Calculations on K15Gd2Bi3 (P-3m1, no. 164) with r2SCAN yield a density of 1.96 g/cm³, an energy above competing phases of 99 meV/atom, a cohesive energy of 1.61 eV/atom and a states at Fermi level of 0.64 per eV per atom.
Calculations on CuSnF6 (P-1) with r2SCAN yield a density of 4.68 g/cm³, an energy above competing phases of -50 meV/atom and a cohesive energy of 3.93 eV/atom.
Calculations on BeIn2S4 (I-4, no. 82) with r2SCAN yield a density of 3.90 g/cm³, an energy above competing phases of 36 meV/atom and a cohesive energy of 3.78 eV/atom.
With r2SCAN, we obtain for Ba10O (P-4, no. 81) (without spin polarization) a density of 3.34 g/cm³, a cohesive energy of 2.57 eV/atom and a states at Fermi level of 1.372 per eV per atom.
With r2SCAN+rVV10, we obtain for NaIn5Se4S4 (F-43m, no. 216) a density of 4.97 g/cm³, an energy above competing phases of 82 meV/atom and a cohesive energy of 3.42 eV/atom.
With r2SCAN, we obtain for Y2NiWO7 (Imma) a density of 6.67 g/cm³, an energy above competing phases of 131 meV/atom and a cohesive energy of 6.50 eV/atom.
With r2SCAN+rVV10, we obtain for RbFeSe2 (C2/c) a density of 4.28 g/cm³, an energy above competing phases of -57 meV/atom and a cohesive energy of 3.72 eV/atom.
With r2SCAN+rVV10, we obtain for Ta8HgSe (P4/nmm) (no spin) a density of 15.61 g/cm³, a cohesive energy of 7.12 eV/atom and a states at Fermi level of 0.823 per eV per atom.
Experimentally, BiMnO3 (perovskite) has a density of 8.43 g/cm³ (from unit-cell volume). Calculations on bismuth manganite (BiMnO3) (Pnma, no. 62) with PBE yield a density of 8.30 g/cm³ and a cohesive energy of 4.56 eV/atom.
With r2SCAN+U, we obtain for strontium nickel molybdate (Sr2NiMoO6) (I4/m, no. 87) a density of 5.80 g/cm³ and an energy above competing phases of -21 meV/atom.
With r2SCAN+rVV10, we obtain for Sc2ZrAs2Se2 (R-3m, no. 166) a density of 5.08 g/cm³, an energy above competing phases of 88 meV/atom, a cohesive energy of 5.27 eV/atom and a states at Fermi level of 0.17 per eV per atom.
Calculations on CsKSe (P63/mmc, no. 194) with r2SCAN+rVV10 yield a density of 3.95 g/cm³, an energy above competing phases of 33 meV/atom and a cohesive energy of 2.77 eV/atom.
In the lab, CaMoO4 (powellite, I41/a) shows a density of 4.34 g/cm³. Calculations on calcium molybdate (CaMoO4) (I41/amd, no. 141) with r2SCAN yield a density of 3.72 g/cm³, an energy above competing phases of 43 meV/atom and a cohesive energy of 5.89 eV/atom.
Calculations on CeRuTl (P4/nmm, no. 129) with r2SCAN yield a density of 10.51 g/cm³, a cohesive energy of 4.53 eV/atom and a states at Fermi level of 0.53 per eV per atom.
Calculations on LiNiMnO4 (Imma) with r2SCAN+U yield a density of 4.60 g/cm³.
With r2SCAN+rVV10, we obtain for NiAl2S4 (P-3m1) a density of 2.96 g/cm³, an energy above competing phases of 16 meV/atom and a cohesive energy of 4.56 eV/atom.
Calculations on Li4BeAs2 (R3m, no. 160) with r2SCAN yield a density of 3.08 g/cm³, an energy above competing phases of 84 meV/atom and a cohesive energy of 2.90 eV/atom.
With r2SCAN+rVV10, we obtain for Th6Bi2Sb (I4/mmm, no. 139) a density of 11.43 g/cm³, a cohesive energy of 5.76 eV/atom and a states at Fermi level of 0.73 per eV per atom.
When La2O3 (P-3m1) is measured, the cohesive energy is 7.04 eV per atom. When La2O3 (hexagonal, P-3m1) is measured, the density is 6.51 g/cm³ (X-ray). With r2SCAN, we obtain for lanthanum oxide (La2O3) (R-3c, no. 167) a density of 6.14 g/cm³ and a cohesive energy of 6.91 eV/atom.
Calculations on CoSeBr2 (Fdd2, no. 43) with r2SCAN+rVV10 yield a density of 5.22 g/cm³ and a cohesive energy of 3.02 eV/atom.
Calculations on Ti2NiPt (Fm-3m) with r2SCAN yield a density of 9.91 g/cm³, a cohesive energy of 5.52 eV/atom and a states at Fermi level of 1.25 per eV per atom.
With r2SCAN, we obtain for MnCuAl2 (I4/mmm, no. 139) a density of 5.33 g/cm³, an energy above competing phases of 67 meV/atom, a cohesive energy of 3.79 eV/atom and a states at Fermi level of 0.44 per eV per atom.
In experiments on ZnV2O6 (C2), the density is 4350 kg/m³. Calculations on brannerite-type zinc metavanadate with r2SCAN yield a density of 4.36 g/cm³, an energy above competing phases of 1 meV/atom and a cohesive energy of 5.43 eV/atom.
With r2SCAN+rVV10, we obtain for double perovskite Cs2BiInBr6 (Fm-3m, no. 225) a density of 4.47 g/cm³, an energy above competing phases of 72 meV/atom and a cohesive energy of 2.90 eV/atom.
With r2SCAN+rVV10, we obtain for Ge3O4F4 (P21, no. 4) a density of 4.95 g/cm³, an energy above competing phases of 18 meV/atom and a cohesive energy of 4.66 eV/atom.
Calculations on Zr3Al4C6 (R-3m, no. 166) with PBE yield a density of 4.72 g/cm³, an energy above competing phases of 39 meV/atom, a cohesive energy of 6.56 eV/atom and a states at Fermi level of 0.17 per eV per atom.
Calculations on GdGaI (P-3m1) with r2SCAN+rVV10 yield a density of 6.72 g/cm³, an energy above competing phases of -77 meV/atom, a cohesive energy of 4.13 eV/atom and a states at Fermi level of 0.11 per eV per atom.
With r2SCAN+rVV10, we obtain for InSiSe3 (R-3) a density of 5.05 g/cm³, an energy above competing phases of -53 meV/atom and a cohesive energy of 3.73 eV/atom.
With PBE, we obtain for CrSbSe (P213, no. 198) a density of 6.43 g/cm³, an energy above competing phases of 96 meV/atom and a cohesive energy of 3.34 eV/atom.
Calculations on Cs2AgBiCl6 double perovskite (Fm-3m) with r2SCAN yield a density of 4.17 g/cm³, an energy above competing phases of -18 meV/atom and a cohesive energy of 3.02 eV/atom.
With r2SCAN, we obtain for Y3Co2Ge3 (Cmcm, no. 63) a density of 6.54 g/cm³, an energy above competing phases of 11 meV/atom, a cohesive energy of 4.91 eV/atom and a states at Fermi level of 0.32 per eV per atom.
With r2SCAN, we obtain for Tl3ReO5 (R-3, no. 148) a density of 6.30 g/cm³ and a cohesive energy of 4.34 eV/atom.